Simulation summary

Task: estimate the GW (G0W0@r2SCAN) result for LiBi4Nb3O14 (C2/c).
Answer: calculated widest band gap in the vicinity of the Fermi level 4.265 eV and calculated highest occupied to lowest unoccupied eigenvalue gap 4.265 eV
Measurements on it find a band gap of 3.0 eV.

Q: What does r2SCAN give for a neutral vacancy on the Mg sublattice (VMg) (site 1 of 3) in Mg3Cd2ZnSe6 (P3m1) (simulation box of 48 atoms) (remark: doubtful: the moment doesn't fit the electron count, so bands are partly filled on this k-mesh)?
A: The calculated widest band gap in the vicinity of the Fermi level is 1.574 eV and the calculated highest occupied to lowest unoccupied eigenvalue gap is 0.000 eV.

Q: What does PBEsol give for a P atom occupying a N lattice site (PN) in ZnAl2GeN4 (I-42m) (substituted fraction x = 1/20)?
A: The calculated widest band gap in the vicinity of the Fermi level is 2.072 eV and the calculated highest occupied to lowest unoccupied eigenvalue gap is 2.072 eV.

Q: What does PBEsol give for a Pb atom occupying a Ba lattice site (PbBa) in Ba2Sc2O5 (Pbam) (substituted fraction x = 1/8)?
A: The calculated widest band gap in the vicinity of the Fermi level is 2.692 eV and the calculated highest occupied to lowest unoccupied eigenvalue gap is 2.692 eV.

Q: What does DSH give for a Pt atom occupying a Li lattice site (PtLi) in FrLiPo (P4/nmm) (substituted fraction x = 1/8)?
A: The calculated widest band gap in the vicinity of the Fermi level is 1.818 eV, the calculated highest occupied to lowest unoccupied eigenvalue gap is 1.818 eV, the total spin magnetic moment of the cell is 1 Bohr magnetons and the highest spin magnetic moment among all atomic sites is 0.627 Bohr magnetons.

Task: estimate the HSE06 result for a Co atom occupying a Cu lattice site (CoCu) in AgCu2PSe4 (I-42m) (substituted fraction x = 1/8) (remark: doubtful: the moment doesn't fit the electron count, so bands are partly filled on this k-mesh).
Answer: calculated widest band gap in the vicinity of the Fermi level 1.113 eV, calculated highest occupied to lowest unoccupied eigenvalue gap 0.000 eV, total spin magnetic moment of the cell 2.25 Bohr magnetons and highest spin magnetic moment among all atomic sites 2.343 Bohr magnetons

Q: What does r2SCAN+D3(BJ)-ATM give for a neutral vacancy on the Hf sublattice (v_Hf) (site 2 of 2) in Hf2TiVO8 (Pmmm) (simulation box of 36 atoms)?
A: The calculated widest band gap in the vicinity of the Fermi level is 0.794 eV and the calculated highest occupied to lowest unoccupied eigenvalue gap is 0.794 eV.

Task: estimate the HSE06 result for a Cu atom occupying a Zn lattice site (CuZn) (next to 4 Ir and 4 Zn) in TaIrZn2 (F-43m) (substituted fraction x = 1/16).
Answer: calculated widest band gap in the vicinity of the Fermi level 0.362 eV and calculated highest occupied to lowest unoccupied eigenvalue gap 0.000 eV